| Formula | Symmetry | System | Functional | Remark | Result |
|---|---|---|---|---|---|
| ferroelectric orthorhombic HfO2 | - | N_O-Y_Hf associate, charge +1, at a 3-fold site of O, C1 symmetry, atom: the defect's N, with 1 O, 2 Hf and 1 Y as neighbours | r²SCAN | - | maximum eigenvalue of the atom's 3×3 on-site Hessian block (all other atoms frozen) 34.5 eV/Å²; second-largest eigenvalue of the single-atom Hessian (all other atoms frozen) 17.5 eV/Å²; self-force constant along the softest principal axis with the rest of the lattice frozen 6.30 eV/Å² |
| α-quartz SiO2 | P3221 | Cd on Si's site, charge -1, spin 1/2, about C1 symmetry, nucleus: O with 1 Si at 1.57 Å and 1 Cd at 2.05 Å, 2.97 Å from the atom with the most spin | HSE | - | isotropic ¹⁷O hyperfine constant A_iso -7.05 MHz; uniaxial hyperfine constant b of the oxygen-17 nucleus (A∥ = a + 2b) -5.26 MHz; N↑ − N↓ in the atom's Voronoi cell 0.029 electrons; l = 0 projected spin population in the atom's PAW sphere 0.001 electrons; p-projected spin magnetization within the atom's PAW sphere 0.026 electrons |
| OH- and H-covered (10-10) face of GaN (one OH on each topmost gallium, one H on each topmost nitrogen) | - | etch step *Ga + *NH + HF(g) + H2O(g) → *Ga-F + *NH-H + H2O(g) (HF splitting its H-F bond over Ga and NH, with H2O as the proton's relay), simulation box with 0.99 nm² in-plane area | RPBE//r²SCAN+rVV10 | not checked against measurements; other bonds change too | relative energy of the separated products (separated reactants = 0) -0.43 eV; reaction energy before product desorption (relative to isolated reactants) -0.70 eV; E_des of the gaseous product 0.26 eV |
| Ru | Fm-3m | (110) biaxial tension, equal in-plane strains, zero out-of-plane normal stress | r²SCAN | past the first instability in r2SCAN | out-of-plane strain at 15% biaxial strain -7.2 %; out-of-plane strain at 16% biaxial strain -8.2 % |